{"formula": "H2Mg2O3", "sg": "P-3m1", "xc": "rVV10", "lowest ω_opt(Γ) (< 0 if imaginary) [cm⁻¹]": 139.4}
{"formula": "W", "sg": "Pm-3n", "case": "+1% uniaxial strain along [110], other dimensions held", "xc": "MACE-MPA-0 (machine-learned potential)", "remark": "without LO-TO splitting", "highest-frequency Γ mode without LO–TO splitting [cm⁻¹]": 179}
{"formula": "BiMoN3", "sg": "Pmc2_1", "xc": "r2SCANh", "computed E_g [eV]": 1.70}
{"formula": "Ga2P4SiZn", "sg": "I-42m", "xc": "B3LYP+SOC", "computed E_g [eV]": 2.80}
{"formula": "CuNiO2", "sg": "C2/m", "xc": "DFT-HSE06", "remark": "doubtful", "computed E_g [eV]": 2.39, "measured": "CuNiO2 (phase not stated): band gap = 2.4 eV (sol-gel film on p-Si)"}
{"formula": "Hg2In2Sr", "sg": "I4/mmm", "case": "on the lattice of SrHg2Al2", "xc": "DFT-PBEsol", "remark": "without LO-TO splitting", "highest-frequency Γ mode without LO–TO splitting [cm⁻¹]": 178}
{"formula": "GeLi2PbS4", "sg": "I-42m", "xc": "DFT-PBEsol", "V/N [Å³ per atom]": 20.2}
{"formula": "ordered Sn0.5Ge0.25Si0.25", "sg": "Pmm2", "case": "-2.25% uniaxial strain along [010], other dimensions held", "xc": "GFN1-xTB (tight binding)", "strain energy [meV atom⁻¹]": 4.570, "stress along the uniaxial loading direction (positive for tension) [GPa]": -2.412}
{"formula": "ordered BaTe0.6S0.2Se0.2", "sg": "Cm", "case": "+3.6% shear strain between [001] and [010]", "xc": "DFT-PBEsol", "remark": "without LO-TO splitting", "highest-frequency Γ mode without LO–TO splitting [cm⁻¹]": 176}
{"formula": "PbSn2Te4Zn", "sg": "C2/m", "xc": "DFT-PBEsol", "E_form [eV atom⁻¹]": -0.25}
{"formula": "ClCsF", "sg": "I4/mmm", "xc": "DFT-PBEsol", "lowest ω_opt(Γ) (< 0 if imaginary) [cm⁻¹]": 35.98, "one-third of the trace of the high-frequency dielectric tensor": 2.823, "n_∞ (orientational average)": 1.680, "birefringence Δn (n_e − n_o)": 0.434}
{"formula": "BaGa2Ge2", "sg": "I4/mmm", "case": "on the lattice of BaSn2Ge2", "xc": "DFT-PBEsol", "ρλ along the c-axis [10⁻¹⁶ Ω m²]": 21.77}
{"formula": "Ba2Au", "sg": "R-3m", "case": "on the lattice of Ba2Pt", "xc": "DFT-r2SCAN", "average nearest-neighbor distance ⟨d_NN⟩ [Å]": 3.220, "mean bond length between the Au site and its 6 nearest neighbours [Å]": 3.220}
{"formula": "Cd2S2SnTe", "sg": "P3m1", "xc": "r2SCAN+D3(BJ)", "E_form [eV atom⁻¹]": -0.48}
{"formula": "Ag2SrTe2", "sg": "P-3m1", "xc": "HLE16", "hole effective mass m_h* harmonically averaged over directions [m₀]": 0.434}
{"formula": "CdPbSSe", "sg": "P-6m2", "xc": "B1WC", "computed smallest valence-to-conduction band gap at the same k-point [eV]": 1.238}